monoclinic Sn₂Ge₂S₃Se₅ [Pm, #6] by PET-MAD-S 1.6+D3(BJ) (machine-learned potential) → incompressibility 40 GPa